Computed values

clean Ru(0001), reaction Ru(EtCp)2 → C14H17Ru* + H* (by C-H scission; Ru(EtCp)2 = bis(ethylcyclopentadienyl)ruthenium) at a full inhibitor layer of butyl(dimethylamino)dimethylsilane (bound by SiMe2(nBu)(NMe2) → SiC8H20N* + ½ H2; 1.9 per nm²), less one molecule per cell,, surface cell area 1.57 nm², p = 10 Pa / transition-state theory on rev-vdW-DF2//r2SCAN+rVV10 (remark: not checked against measurements; an unconfirmed saddle; the inhibitors move aside, over an unknown barrier; with estimated vibrations) / Arrhenius activation energy at 250 °C, relative to the adsorbed state 0.79 eV / log10 of the forward rate constant from the adsorbed state (s⁻¹) at 250 °C 5.4 / log10(k_−1/s⁻¹) for the reverse step at 250 °C -11.0 / lg of the reactive collision probability at the surface at 250 °C -4.1
clean W(110), reaction Hf(NEtMe)4 → C12H31HfN4* + H* (by C-H scission; Hf(NEtMe)4 = tetrakis(ethylmethylamido)hafnium) at a full inhibitor layer of butanethiol (bound by BuSH → C4H9S* + ½ H2; 6.1 per nm²), less one molecule per cell,, surface cell area 1.48 nm², p = 10 Pa / transition-state theory on rev-vdW-DF2//r2SCAN+rVV10 (remark: not checked against measurements; a higher saddle may lie on the way; the reference layer relaxed to a lower form; with estimated vibrations) / Arrhenius activation energy at 250 °C, relative to the adsorbed state 2.44 eV / log10 of the forward rate constant from the adsorbed state (s⁻¹) at 250 °C -14.1 / log10(k_−1/s⁻¹) for the reverse step at 250 °C 8.7 / lg of the reactive collision probability at the surface at 250 °C -29.6
amorphous HfO2 film surface with an areal OH density of 6.7/nm², reaction [C4H9S]* + Y(MeCp)3 → MeCp* + [C4H9S]Y(MeCp)2 (Y(MeCp)3 = tris(methylcyclopentadienyl)yttrium) at a full inhibitor layer of butanethiol (bound by BuSH + OH* → C4H9S* + H2O; 3.3 per nm²), surface cell area 1.19 nm², p = 10 Pa / transition-state theory on ωB97M-V//r2SCAN+rVV10 (remark: not checked against measurements; crowded by its periodic images; from a constrained structure, not a true saddle; one patch of a glass that a learned potential made; with estimated vibrations) / Arrhenius activation energy at 250 °C, relative to the adsorbed state 1.12 eV / log10 of the forward rate constant from the adsorbed state (s⁻¹) at 250 °C 0.4
bare Cu(111), reaction SiH2(NEt2)2 → C8H21N2Si* + H* (by C-H scission; SiH2(NEt2)2 = bis(diethylamino)silane) at a full inhibitor layer of butanethiol (bound by BuSH → C4H9S* + ½ H2; 6.1 per nm²), less one molecule per cell,, 1.48 nm² cell, gas at 10 Pa / transition-state theory on optB88-vdW//r2SCAN+rVV10 (remark: not checked against measurements; an unconfirmed saddle; with estimated vibrations) / Arrhenius activation energy at 250 °C, relative to the adsorbed state 2.38 eV / log10 of the forward rate constant from the adsorbed state (s⁻¹) at 250 °C -10.6 / log10(k_−1/s⁻¹) for the reverse step at 250 °C 8.5 / lg of the reactive collision probability at the surface at 250 °C -21.5